Computed values

compound  symmetry  method  remark  binding energy of the lowest-lying singlet exciton with one-shot GW energies [eV]
tetragonal NaInGeSe4  I-4  the Wannier-Mott model (on r²SCAN's masses and permittivity)  by the Wannier-Mott model  0.072